Calculated properties

r2SCAN meta-GGA gives a Sb_{Ti}^{0} center in TiZr3Sb2As2 (#156) (32-site supercell, all Δμ = 0 relative to the elemental phases) a defect formation enthalpy ΔHf of 3.80 eV.